DFT results

## ZnAu₂Nb (P4/mmm, no. 123)
r²SCAN results
mean Bader basin volume (Nb): 14.6 Å³
mean Bader basin volume (Au): 19.9 Å³
mean Bader basin volume (Zn): 11.6 Å³

## C14H18N4O2 (P-1)
HSE results
calculated least direct gap: 2.81 eV
calculated band gap with spin-orbit coupling: 2.77 eV

## ZnAg₅Sc₆ (Immm, no. 71)
r²SCAN results
electrons per atom (filled shells, Sc 3d): 1.9
band centre from the Fermi level (filled shells, Sc 3d): -1.73 eV
electrons per atom (filled shells, Ag 4d): 9.7
band centre from the Fermi level (filled shells, Ag 4d): -5.38 eV
electrons per atom (filled shells, Zn 3d): 9.9
band centre from the Fermi level (filled shells, Zn 3d): -7.23 eV

## CsMn4Cl9 (I41/a)
r2SCAN+U+rVV10 results
electron mass (in the ab plane): 10 m_e
electron mass (along c): 19 m_e

## SnCu₂Cs₃Br₉ (P-3m1, no. 164)
r2SCAN+rVV10 results
magnetisation: 0.012 T
spin polarisation at Fermi level: -69 %

## RhZr₂As (P2₁/m, no. 11)
r²SCAN results
reflectance (450 nm): 46 %
reflectance (550 nm): 46 %
reflectance (633 nm): 47 %
reflectance (650 nm): 48 %

## PaScCl₆ (C2/m, no. 12)
r2SCAN+rVV10 results
electrons per atom (filled shells, Sc 3d): 1.5
band centre from the valence band top (filled shells, Sc 3d): -4.29 eV
electrons per atom (filled shells, Pa 6d): 1.5
band centre from the valence band top (filled shells, Pa 6d): -5.92 eV
electrons per atom (filled shells, Pa 5f): 2.0
band centre from the valence band top (filled shells, Pa 5f): -1.59 eV

## CuPtPdMn (F-43m, no. 216)
r²SCAN results
electrons per atom (filled shells, Cu 3d): 9.8
band centre from the Fermi level (filled shells, Cu 3d): -2.30 eV